crystal, symmetry, method, volume [Å³ per atom]
K2CaUTe4, "P2/m, No. 10", r²SCAN+rVV10, 36